Computed values

PBEsol gives potassium tetratitanate (space group No. 12) (uniaxial strain ε = -2.4% along [010]) a ΔE vs. the undeformed cell of 4.293 meV/atom and a uniaxial normal stress (compression negative) of -4.306 GPa.
PBEsol gives AuCoO2 (space group P63/mmc) (-2.25% uniaxial strain along [0001], other dimensions held) a ΔE vs. the undeformed cell of 7.472 meV/atom and a uniaxial normal stress (compression negative) of -10.29 GPa.
MACE-MPA-0 (machine-learned potential) gives Hf2Nb3MoN6 (space group No. 38) (under biaxial strain of -3% in the (001) plane) a ΔE vs. the undeformed cell of 33.17 meV/atom and a direction-averaged in-plane stress σip (positive for tension) of -15.86 GPa.
PBEsol predicts that Tl2VSCl5 (space group No. 107) (under biaxial strain of +1% in the (001) plane) has a ΔE vs. the undeformed cell of 0.286 meV/atom and a direction-averaged in-plane stress σip (positive for tension) of 0.239 GPa.
vdW-DF2 gives CsCl-type cesium bromide (space group No. 221) (under biaxial strain of -1.6% in the (110) plane) a ΔE vs. the undeformed cell of 2.142 meV/atom and a direction-averaged in-plane stress σip (positive for tension) of -0.526 GPa.
PET-OMAD-S (machine-learned potential) predicts that KSrCO3F (space group P-6m2) (-2% biaxial strain in the (0001) plane) has a ΔE vs. the undeformed cell of 5.020 meV/atom and a direction-averaged in-plane stress σip (positive for tension) of -2.664 GPa.
r2SCAN predicts that In5GaSb6 (space group No. 21) (under biaxial strain of +3% in the (010) plane) has a ΔE vs. the undeformed cell of 11.02 meV/atom and a direction-averaged in-plane stress σip (positive for tension) of 1.732 GPa.
SevenNet-l3i5 (machine-learned potential) gives Mg6Te5Se (space group No. 12) (applied [001]–[010] shear of +1.2%) a ΔE vs. the undeformed cell of 0.311 meV/atom and a shear stress τ of 0.324 GPa.
PET-OMat-S (machine-learned potential) predicts that RhPt2Cu4Ni (space group No. 139) (under biaxial strain of -1.5% in the (001) plane) has a ΔE vs. the undeformed cell of 2.776 meV/atom and a direction-averaged in-plane stress σip (positive for tension) of -2.349 GPa.
HSE06 gives Sb4Te3 (space group No. 166) (applied [11-20]–[0001] shear of +5.4%) a ΔE vs. the undeformed cell of 7.688 meV/atom and a shear stress τ of 1.371 GPa.
LDA gives β-InSe (space group P63/mmc) (+2% uniaxial strain along [0001], other dimensions held) a ΔE vs. the undeformed cell of 1.573 meV/atom and a uniaxial normal stress (compression negative) of 0.810 GPa.
r2SCAN predicts that silver(I) carbonate (space group No. 11) (ε = +2% along [001], all other strain components zero) has a ΔE vs. the undeformed cell of 1.402 meV/atom and a uniaxial normal stress (compression negative) of 2.183 GPa.
PBEsol predicts that barium metasilicate (space group No. 19) (under biaxial strain of -3.6% in the (100) plane, other dimensions fixed) has a ΔE vs. the undeformed cell of 19.88 meV/atom and a direction-averaged in-plane stress σip (positive for tension) of -5.687 GPa.
r2SCAN gives FePd2Se2 (space group No. 72) (ε = -2.4% along [010], all other strain components zero) (remark: doubtful) a ΔE vs. the undeformed cell of 3.838 meV/atom and a uniaxial normal stress (compression negative) of -3.188 GPa.
SevenNet-0 (machine-learned potential) gives CdZn3SnO6 (space group No. 160) (applied [1-100]–[0001] shear of +6.75%) a ΔE vs. the undeformed cell of 5.835 meV/atom and a shear stress τ of 2.124 GPa.
PBEsol predicts that ordered Ge0.8Si0.2C (space group No. 8) (ε = +1.5% along [010], all other strain components zero) has a ΔE vs. the undeformed cell of 2.255 meV/atom and a uniaxial normal stress (compression negative) of 4.032 GPa.
vdW-DF3-opt2 predicts that PbHg3SSe3 (space group No. 156) (under biaxial strain of -4.5% in the (0001) plane, other dimensions fixed) has a ΔE vs. the undeformed cell of 39.52 meV/atom and a direction-averaged in-plane stress σip (positive for tension) of -4.865 GPa.
MACE-MPA-0 (machine-learned potential) predicts that Gd6CoTe2 (space group No. 189) (uniaxial strain ε = -2% along [0001]) has a ΔE vs. the undeformed cell of 2.512 meV/atom and a uniaxial normal stress (compression negative) of -1.502 GPa.
rVV10 predicts that 2H-molybdenum ditelluride (space group No. 194) (applied [1-100]–[0001] shear of +4.5%) has a ΔE vs. the undeformed cell of 2.590 meV/atom and a shear stress τ of 0.648 GPa.
SevenNet-0 (machine-learned potential) predicts that Ta4IrCu3 (space group No. 47) (uniaxial strain ε = +1.5% along [010]) has a ΔE vs. the undeformed cell of 0.629 meV/atom and a uniaxial normal stress (compression negative) of 0.908 GPa.
GFN1-xTB (tight binding) predicts that ordered Bi2S0.5Te2.5 (space group No. 8) (applied [010]–[001] shear of +0.75%) has a ΔE vs. the undeformed cell of 0.143 meV/atom and a shear stress τ of 0.217 GPa.
PET-OMAD-S (machine-learned potential) gives Ti3CoPt2Si3 (space group No. 156) (under biaxial strain of +2% in the (0001) plane, other dimensions fixed) a ΔE vs. the undeformed cell of 12.45 meV/atom and a direction-averaged in-plane stress σip (positive for tension) of 6.054 GPa.
MACE-MPA-0 (machine-learned potential) predicts that Pd2NiSi4 (space group No. 12) (uniaxial strain ε = +0.8% along [100]) has a ΔE vs. the undeformed cell of 0.202 meV/atom and a uniaxial normal stress (compression negative) of 0.545 GPa.
PBEsol gives CsHgGaF6 (space group No. 149) (applied [11-20]–[1-100] shear of +1.5%) a ΔE vs. the undeformed cell of 0.126 meV/atom and a shear stress τ of 0.120 GPa.
PET-MAD-S 1.6 (machine-learned potential) gives Sc6As4TeS (space group No. 12) (uniaxial strain ε = +1% along [001]) a ΔE vs. the undeformed cell of 0.821 meV/atom and a uniaxial normal stress (compression negative) of 1.264 GPa.
LDA predicts that Ru3Co2 (space group No. 139) (uniaxial strain ε = +1.2% along [001]) has a ΔE vs. the undeformed cell of 1.620 meV/atom and a uniaxial normal stress (compression negative) of 3.660 GPa.
PET-OMat-S (machine-learned potential) gives Ta3Cr2 (space group No. 139) (under biaxial strain of +2.4% in the (001) plane) a ΔE vs. the undeformed cell of 18.33 meV/atom and a direction-averaged in-plane stress σip (positive for tension) of 7.591 GPa.
MACE-MPA-0 (machine-learned potential) gives calcium selenite (space group No. 14) (under biaxial strain of -1.5% in the (010) plane) a ΔE vs. the undeformed cell of 2.078 meV/atom and a direction-averaged in-plane stress σip (positive for tension) of -1.532 GPa.
BLYP predicts that InAlPAs (space group No. 156) (uniaxial strain ε = +3% along [1-100]) has a ΔE vs. the undeformed cell of 6.102 meV/atom and a uniaxial normal stress (compression negative) of 2.502 GPa.
r2SCAN gives Cu2GaAlSe4 (space group Aem2) (+3.6% biaxial strain in the (001) plane) a ΔE vs. the undeformed cell of 13.06 meV/atom and a direction-averaged in-plane stress σip (positive for tension) of 2.572 GPa.
rVV10 predicts that xenon (space group No. 229) (applied [001]–[110] shear of +3.6%) has a ΔE vs. the undeformed cell of 1.272 meV/atom and a shear stress τ of 0.203 GPa.
PET-OMat-S (machine-learned potential) gives CaFeOTe (space group No. 11) (under biaxial strain of +1% in the (001) plane) a ΔE vs. the undeformed cell of 1.880 meV/atom and a direction-averaged in-plane stress σip (positive for tension) of 1.456 GPa.